{"formula": "manganese in fcc copper at the (111)/(-1-15)[1-10] asymmetric tilt boundary (Σ = 9)", "case": "replacing copper 1.0 Å from the grain-boundary plane, one solute atom for every 1.00 nm²", "xc": "r²SCAN", "remark": "this method missed its lab check", "solute binding energy relative to a substitutional site in bulk Cu, negative if bound [eV]": -0.19}